Simulation summary

Formula; System; Method; Remark; Reduction in lattice thermal conductivity at 300 K [%]; Increase in thermal resistivity at 300 K [m K/kW]
4H-silicon carbide; point defect Nb_C, 4H polytype, quasi-cubic (k) C site, charge +1, Nb relaxed off the site, no free-carrier scattering, 1e20 defects/cm³, averaged over directions; r²SCAN + T-matrix and Boltzmann transport; "this method missed its lab check on dopants that give free carriers; the defect's scattering is probably a little low"; 69; 5.2